Calculated properties

compound	symmetry	functional	result
Ge7F16	Cc, monoclinic	r2SCAN+rVV10	effective electron mass in the b direction 1.8 m_0; electron effective mass m_e* at 20° from the (001) normal 2.0 m_0; electron effective mass along a direction 20° from [100] 10 m_0
Ca3Te2Se	Immm	r2SCAN+rVV10	effective electron mass in the b direction 0.34 m_0; electron effective mass m_e* along the a direction 0.40 m_0; electron effective mass along [001] 0.42 m_0
Cd2GeS4	I-42m, tetragonal	r2SCAN+rVV10	electron mass m* in the basal (ab) plane 0.24 m_0; electron effective mass along [001] 0.31 m_0
ordered Ba1.5Ca1.5CrN4	P2_12_12_1, orthorhombic	r²SCAN	electron effective mass m_e* along the a direction 0.99 m_0; effective electron mass in the b direction 1.8 m_0; electron effective mass along [001] 7.5 m_0
Ra2PrNbO6	C2/m, monoclinic	r²SCAN	effective electron mass in the b direction 0.54 m_0; m_e* (3° from [001]) 0.55 m_0; effective mass of conduction electrons along a direction inclined 3° to the reciprocal lattice vector a* 1.2 m_0
GeH2At2	C2/m	r2SCAN+rVV10	electron effective mass m_e* along the a direction 0.17 m_0; effective electron mass in the b direction 0.18 m_0; electron effective mass along [001] 1.7 m_0
AcHIBr	R3m, rhombohedral	r2SCAN+rVV10	electron mass m* in the basal (ab) plane 0.50 m_0; electron effective mass along [001] 1.6 m_0
CaBeF4	I4_1/a, tetragonal	r²SCAN	electron mass m* in the basal (ab) plane 0.56 m_0; electron effective mass along [001] 0.61 m_0